formula & space group & method & remark & result & experimental value \\
\hline
Zr2Co3Be & R-3m & r2SCAN & - & largest atomic moment 1.38 μB; magnetisation 0.44 T; size of the spin polarisation at Fermi level 31 %; lead of parallel spins over the best other order 0.0 meV per magnetic atom & - \\
GdPd & Cmcm & r2SCAN & - & largest atomic moment 7.13 μB; magnetisation 1.89 T; size of the spin polarisation at Fermi level 2 %; lead of parallel spins over the best other order 3 meV per magnetic atom & saturation magnetisation = 2.02 T (CrB type, polycrystal, 3.95 K, vibrating sample magnetometer) \\
SnReF6 & Fm-3m & r2SCAN & - & largest atomic moment 1.50 μB; magnetisation 0.00 T; lead of parallel spins over the best other order -1 meV per magnetic atom & - \\
EuSbO4 & P21/c & r2SCAN & the magnetic order is undecided & largest atomic moment 5.93 μB; magnetisation 0.91 T; lead of parallel spins over the best other order 1 meV per magnetic atom & - \\